Calculated properties

When the Zn<sub>3</sub>Sr(11-20) surface (R-3m) (4.3-Å-thick slab) is calculated with r2SCAN, the work function is 3.43 eV. When the Pt(311) surface (Fm-3m) (9.5-Å-thick slab) is calculated with PBEsol, the N(E) within ~0.2 eV of E<sub>F</sub> is 1.798 states/eV per atom.